DFT results

Compound & Symmetry & Method & Theoretical E_g [eV] \\
\hline
AuMnP & P-62m & WC & 0.00 \\